Simulation summary

With MS2, we obtain for NaPoSeS (P2/c) (2 + 2 superlattice) (remark: doubtful: it includes the strain energy of another functional's geometry) a formation energy from the elements of -0.6 eV/atom. With HSE06, we obtain for BaSrCaMgCd2Sb2As2 (Cm) (1 + 1 superlattice) a formation energy from the elements of -0.9 eV/atom. With SOGGA, we obtain for Mg2La3Sn (Cmmm) (remark: doubtful: it includes the strain energy of another functional's geometry) a formation energy from the elements of -0.4 eV/atom. Calculations on ordered Cd0.5Hg0.5CN2 (R-3m) (2 + 2 superlattice) with PET-MAD-S 1.6 (machine-learned potential) yield a formation energy from the elements of 0.2 eV/atom. Calculations on MoSi2-type Au2Al (I4/mmm) with TM yield a formation energy from the elements of -0.3 eV/atom. Measurements on Au2Al (phase not stated) find a formation enthalpy of -25 kcal/mol (298 K). Calculations on Cs2MoI3Br3 (P3m1) (1 + 1 superlattice) with r2SCAN yield a formation energy from the elements of -1.3 eV/atom. With PBEsol, we obtain for Rb2K2ZnCdPbSn (Cm) (2 + 2 superlattice) a formation energy from the elements of -0.1 eV/atom. Calculations on CoPb2 (I4/mcm) with MS-PBEl (remark: doubtful: it includes the strain energy of another functional's geometry) yield a formation energy from the elements of 0.3 eV/atom.